Calculated properties

Compound & Space group & Case & Method & Remark & Result \\
\hline
regular Si-Si bond near the SiO₂/strained-Si₀.₇₅Ge₀.₂₅(001) interface (lattice-matched in plane to Si) & - & 1.5 Å into the Si0.75Ge0.25 from interface 1, total charge 0, reaction: Si-Si + H2 → Si-H + H-Si & RPBE & one path at one site in one model; not checked against measurements & forward energy barrier 1.01 eV; backward barrier 1.29 eV; ΔE_rxn -0.28 eV \\
reaction Ru(EtCp)(dmpd)* → Ru(dmpd)* + (EtCp)* on Ru(10-15) precovered with 5.9 O per nm² & - & 1.69 nm² cell, dmpd: 2,4-dimethylpentadienyl & rev-vdW-DF2 & this method missed its lab check on clean surfaces' barriers; the layer rearranges into a higher form than its reference, and a lower one may exist; the barrier may be far too high, as the path may not begin at the reactant's lowest pose; the search may have missed a lower arrangement of the layer & transition-state energy relative to the adsorbed reactant 2.46 eV \\
VN & P-6m2 & Pt migration by the vacancy mechanism, on N's site, paired with a vacancy of N & PBEsol on r2SCAN geometries & not checked against measurements; may not be converged with the cell's size & solute–vacancy binding energy (positive = attractive) 1.21 eV \\
GaN(0001) with 3 F per 4 outermost Ga atoms & - & ligand transfer F* + SiCl4 → Cl* + SiFCl3, which hands Cl to a top Ga atom (originally bonded to 3 N and 3 F), 1.40 nm² cell & HSE06-D3(BJ)//r2SCAN+rVV10 & not checked against measurements; other bonds change too; the polar slab has an unscreened field & net reaction energy including product desorption, relative to the separated reactants -0.82 eV; reaction energy from the separated reactants to the adsorbed products, before desorption -1.80 eV; energy to desorb the gaseous product 0.98 eV \\
shorted metal-ferroelectric-metal structure of Pca2_1 ZrO₂(001) with Au(111) as top and bottom electrodes & - & 8 cation planes thick, fcc Au strained to fit the film, abrupt single-domain model, polarization counted from cubic fluorite & PBEsol with a finer k-mesh on r2SCAN+rVV10 geometries & the same calculation in HSE06 missed its lab check; an electrode reconstructed & electron Schottky barrier height with polarization pointing away from the interface 2.38 eV; electron Schottky barrier height with polarization pointing toward the interface 2.56 eV; φ_Bp at the interface where P points from the electrode into the film 1.53 eV; φ_Bp at the interface where P points from the film into the electrode 1.35 eV \\
hydroxylated (111) surface of bixbyite-type In₂O₃ with a bridging OH coverage of 3.4 nm⁻² & - & O atom (in C2H6GaO; bonded to H and Ga; accepting an H bond from O) of the adsorbed product of the step O-GaEt2* + H2O → O-GaEt(OH)* + C2H6 (earlier: GaEt3 binds at O-H and loses Et as C2H6), coverage 0.56 per nm² & r2SCAN+rVV10 & the product may have lower forms & oxygen–hydrogen bond length 0.96 Å; oxygen–gallium bond length 1.86 Å; hydrogen-bond distance to the H of the donor O–H group 1.76 Å; height relative to the topmost heavy atom of the surface before adsorption 1.8 Å \\
Ge & Fd-3m & Ni on Ge's site at the perfect screw dislocation, Burgers vector 1/2⟨110⟩, line along ⟨110⟩, core structure: glide set, reconstructed with a double period, one defect per 16.1 Å of line & r2SCAN & not checked against measurements & Fermi level above the bulk VBM at which the defect in the bulk changes between charge states 0 and -1 0.09 eV \\
P42/nmc-phase HfO₂ whose cation sites are 6.25% Y and whose anion sites are 3.12% H & - & stress-free, one quasi-random Hf30Y2O62H2 cell & PBEsol & the same calculation in r2SCAN+rVV10 missed its lab check & energy relative to the polar orthorhombic Pca2_1 phase 58.5 meV per formula unit \\
Ga at the Cu(111)/TiN(111) coincidence interface with N-terminated TiN & - & one solute atom per 0.66 nm², matched at 4:3 surface cells, rotated by 30°, TiN strained by -2.4% and -2.4% & r2SCAN & not checked against measurements; an idealized interface, with no sites tried inside the TiN & free-surface segregation energy of a solute from a substitutional site in bulk Cu to the Cu fracture surface (negative if bound) -0.48 eV \\
monoclinic HfO₂ & P2₁/c & Ca–N complex (CaHf–NO), charge +3, on the O site with 3 Hf at 2.04 to 2.14 Å, atom: N with 3 O at 1.40 to 1.46 Å and 3 Hf at 2.61 to 2.69 Å, part of the defect & PBEsol ΔSCF on r2SCAN geometries & such values missed their lab check & N 1s core-level binding energy shift relative to substitutional N on the O site in charge state -1 8.89 eV \\
MeOH adsorbed on AlN(0001), with three F for every four top Al atoms & - & coverage 1.00 per nm², intact & r2SCAN+rVV10 & not checked against measurements; the slab has an unscreened polarization field; a bond of the surface opens & E_ad (negative values indicate attraction to the surface) -2.50 eV \\
OH-treated Ga dangling bond (N3 back-bonded) near the SiO₂/Al₀.₂₅Ga₀.₇₅N interface on the polar faces & - & 0.5 Å into the Al0.25Ga0.75N from interface 1, the metal face, (0001), of Al0.25Ga0.75N against SiO2 & HISS & one site in one model; shallow levels aren't counted; a lower structure may be missing; the passivant also bonds to other atoms & sole stable charge state within the Al₀.₂₅Ga₀.₇₅N band gap 0.00 e \\
(0001) face of beta-Si₃N₄ carrying 6.0 NH₂ sites and 6.0 NH sites per nm² & - & band of the symmetric C-H stretch of CH3 bonded to C (one mode per cell) at the reacting site after the step N-H* + Ru(EtCp)(dmpd) → N-Ru(EtCp)* + Hdmpd (dmpd = 2,4-dimethylpentadienyl), 1.5 nm² cell & PBEsol & such values missed their lab check in r2SCAN+rVV10; the product may have lower forms & harmonic vibrational frequency 2948 cm^-1 \\
the aqueous cleavage of the Ga-P bond of Ga(OH)2(H2O)-PH2 (a cluster model of GaP) by acid hydrolysis with H3O⁺ & - & 4 further explicit waters, etchant at 1 mol/L, hydrolysis & ωB97M-V/SMD//B3LYP-D4 & this method missed its lab check; includes the metal's uptake of water; the metal may hold too few waters & relative Gibbs free energy of the intermediate at 25 °C (bond not yet cleaved, nothing new on the metal centre apart from water, separated reactants = 0) -6.2 kJ/mol \\
monoclinic ZrO₂ & P2₁/c & Al–F complex (Al_Zr–Fᵢ), charge -1, spin 1/2, about C1 symmetry, nucleus: Zr with 8 O at 2.05 to 2.36 Å, 2.23 Å from the atom with the most spin & PBEsol on HSE06 geometries & this charge is never the stable one; the isotropic part is numerically unsure by about 3 MHz; the isotropic part lacks core polarization & ⁹¹Zr Fermi contact term A_iso 10.1 MHz \\
BCl₃ on the (101) surface of α-cristobalite SiO₂ carrying 4.9 Si–H groups per nm² & - & coverage 0.61 per nm², intact & r2SCAN+rVV10 & - & Bader net charge on the adsorbed molecule or its fragments 0.00 e; adsorbate-induced shift of the vacuum level 0.00 eV \\
O migration toward the interior of Ti₅Si₃ at its Si/Ti-terminated (0001) facet & - & 2.1 O atoms/nm², from its most stable site up to 2.15 Å deep to that 2.15 to 4.3 Å deep & r2SCAN+rVV10 on rescaled rev-vdW-DF2 geometries & not checked against measurements; the slab may have a lower magnetic state & overall electronic energy barrier (w/o ZPVE) 2.78 eV \\
monoclinic Ga₂O₃ & - & Al–Mg complex (AlGa–MgGa), charge +1, spin 1, on the Ga site with 6 O at a mean 2.00 Å and the Ga site with 6 O at a mean 2.00 Å, about C1 symmetry, nucleus: O with 1 Ga at 1.93 Å, 1 Al at 2.00 Å and 1 Mg at 2.16 Å, 3.23 Å from the atom with the most spin & HSE06 & - & p-orbital spin population in the atom's PAW sphere 0.683 electrons \\
RhCl(PF₃)₂* → RhCl(PF₃)* + PF₃* on Rh(211) precovered with 7.9 O atoms/nm² & - & 1.78 nm² cell & rev-vdW-DF2 & this method missed its lab check on clean surfaces' barriers; the surface itself rearranges; the layer rearranges into a higher form than its reference, and a lower one may exist; it may split as it lands; the barrier may be far too high, as the path may not begin at the reactant's lowest pose & transition-state energy relative to the adsorbed reactant 0.42 eV \\
aqueous reaction Si(OH)F₂-NHSiH₃ + H₂F₃⁻ (Si–N scission, SiN_x cluster model) & - & 3 further explicit waters, etchant at 1 mol/L, associative path & ωB97M-V/SMD//B3LYP-D4 & this method missed its lab check; no saddle was found, so a constrained structure stands in for it & Gibbs free energy of TS3 (Si-N bond cleavage) relative to the separated reactants at 25 °C -6.5 kJ/mol \\
ZnO & - & P on the O site (PO), net spin 0 μB at charge +7 and 1 μB at charge +6 & DD-r2SCAN & it has rearranged away from the named sites; the same atoms are lower as another defect; an unsure charge correction; one vibration describes it poorly; such values missed their lab check & Huang–Rhys factor for lattice relaxation after the charge-state change +6 → +7, evaluated in charge state +7 75; energy of the effective phonon mode at charge +7, 1D configuration coordinate for the +7/+6 transition 16 meV; energy of the effective phonon mode at charge +6, 1D configuration coordinate for the +7/+6 transition 23 meV \\
bond cleavage in adsorbed SiI₃N(C(CH₃)(NCH(CH₃)₂))(CH(CH₃)₂) yielding the adsorbates SiI₂N(C(CH₃)(NCH(CH₃)₂))(CH(CH₃)₂) and I on CoSi₂(110) with mixed Co/Si termination & - & - & harmonic transition-state theory on optB88-vdW//rev-vdW-DF2 & the same calculation in rev-vdW-DF2 missed its lab check on barriers; further bonds break past the saddle & log10 of the site-normalized backward rate constant in s⁻¹ at unit coverages, 300 °C -5.2; reactive sticking coefficient at 300 °C (log10) -0.1 \\
cubic Y₂O₃ & - & Si–Zr complex (SiY–ZrY), charge 0, on the Y site with 6 O at 2.25 to 2.33 Å, atom: Zr with 6 O at 2.04 to 2.25 Å, part of the defect & HSE06 ΔSCF on r2SCAN geometries & such values missed their lab check, which had only other elements & Zr 3d core-level binding energy shift relative to substitutional Zr on the Y site in charge state +1 -0.62 eV \\
ferroelectric NbLiO₃ & - & Rh on the Li site (RhLi) & HSE06 & this charge state isn't settled & distance between Rh and its nearest neighbor O in the +2 charge state 2.01 Å; displacement of Rh from the lattice site in charge state +2 0.26 Å; distance between Rh and its nearest neighbor O in the +1 charge state 2.05 Å; displacement of Rh from the lattice site in charge state +1 0.27 Å; distance between Rh and its nearest neighbor O in the 0 charge state 2.26 Å; displacement of Rh from the lattice site in charge state 0 0.23 Å \\
Co & P6₃/mmc & step along the [1̄21̄0] direction, of the type produced by an offcut toward (0001), on the (101̄1)-oriented surface, unreconstructed, terrace ending in a close pair of planes, one layer high, from the vicinal (30-34) surface with terraces 14.5 Å wide, second lowest-energy edge termination in PBEsol, whose least coordinated atom is Co with 7 neighbours & LDA on rescaled PBEsol geometries & the same calculation in r2SCAN+rVV10 missed its lab check; depends on the convention for the terraces' area, here their perpendicular projection & E_step per period along the step 312 meV; step formation energy β per unit length 128.5 meV/Å \\
zinc-blende BN & - & H–H complex (Hᵢ–Hᵢ), charge 0, C3v symmetry, local vibrational mode: the highest of 3, mainly a stretch of N-H & HSE06 at r2SCAN's lattice & - & harmonic frequency 3935 cm^-1 \\
gas-phase dissociative electron attachment e⁻ + SnHEt3 → SnEt3⁻ + H & - & - & CCSD(T)//ωB97X-D3(BJ) & not checked against measurements & 0 K thermochemical limit for the reaction 1.55 eV \\
Na₂Si₂O₅ glass & - & one Ar atom, at one cell's bottleneck, in a ring of 4 Na, 3 Si and 7 O atoms, centred 0.98 Å from the nearest atom of the undisturbed glass, closest contact Ar to O 2.71 Å, at the transition state & r2SCAN+rVV10 & a learned potential made the glass; bonds of the glass change & net Bader charge of the argon atom -0.03 e; maximum atomic displacement of the glass 2.49 Å; strain energy of the glass network 1.35 eV; residual deformation energy of the host after guest removal 0.36 eV \\
reaction NiCp(NO)* → Ni(Cp)* + NO* on Al/Ni-terminated NiAl(110) precovered with 3.0 (Cp) per nm² & - & 1.64 nm² cell & harmonic transition-state theory on RPBE//rev-vdW-DF2 & may be too fast, as any rise to the separated fragments isn't counted; the reactant is unbound in this method, so this means little & log10(k_1/s⁻¹), forward step, T = 200 °C 4.6; log10(k_1/s⁻¹), forward step, T = 300 °C 6.1; log10(k_1/s⁻¹), forward step, T = 400 °C 7.1 \\
Cl_O defect in a-In-Ga-Zn-O with a cation ratio of In:Ga:Zn = 4:2:3 & - & - & HSE06 (relaxed in HSE06) & a learned potential made the glass; not checked against measurements; a lower hop is often missed; one hop doesn't show how mobile it is & σ over sites of the minimum single-hop migration barrier, Cl at q = +1 0.51 eV \\
planar-constrained hexagonal h-Zn₀.₆₇Mg₀.₃₃O doped with Al on 4.17% of cation sites and charge-balanced by 2.08% cation vacancies & - & stress-free, one quasi-random Zn29Mg16Al2O48 cell & r2SCAN+rVV10 & - & effective CN of O 4.5; mean O bond length 2.019 Å \\
initially bare Al(111), then modified (added F: 21.8 per nm²) & - & recoil ejection of AlF from the surface, kick along the outward normal to the group AlF as a whole with ligands that it shared with its neighbours, which has 3 Al-Al, 5 Al-F and 1 F-Al bonds to the surface and whose Al lies 1.01 Å below the highest atom, 0.83 nm² cell at 0 K, one trajectory after a recoil of 12.74 eV, the departing fragment being the kicked atoms with any ligands that hung on them, less any that have broken away & r2SCAN molecular dynamics & - & local magnetic moment of the ejected fragment (atomic spheres) at 7.55 fs 0.00 μB; local magnetic moment of the ejected fragment (atomic spheres) at 16.08 fs 0.00 μB; local magnetic moment of the ejected fragment (atomic spheres) at 25.89 fs 0.00 μB; local magnetic moment of the ejected fragment (atomic spheres) at 37.77 fs 0.00 μB; local magnetic moment of the ejected fragment (atomic spheres) at 51.24 fs 0.00 μB; local magnetic moment of the ejected fragment (atomic spheres) at 67.04 fs 0.00 μB \\